r2SCAN meta-GGA run on AlMo in Cmmm, using the TaAl cell parameters finished: calculated electronic band gap = 0.00 eV
PBE0@PBE run on Li4O5Te in P-1, -1.5% biaxial strain parallel to (010) finished: calculated electronic band gap = 5.48 eV
DFT (PBEsol) run on GeSiO4 in I-4, -1.2% biaxial strain in the (110) plane finished: average volume per atom = 15.2 Å^3/atom
r2SCAN+D4 run on ordered ZnSe0.6Te0.4 in Imm2, +2% axial strain along [001] at fixed cross-section finished: calculated smallest direct gap = 1.230 eV